Simulation summary

## Ni2NbAl (P63/mmc)
r2SCAN results
ρλ along the worst axis: 30.8 ×10⁻¹⁶ Ω m²
current spin polarisation P: 20 %

## CsLiSO3·2H2O (Cm)
r2SCAN results
shortest H–O bond length: 0.98 Å
shortest S–O bond length: 1.53 Å
shortest Li–O bond length: 1.93 Å
shortest Cs–O bond length: 3.09 Å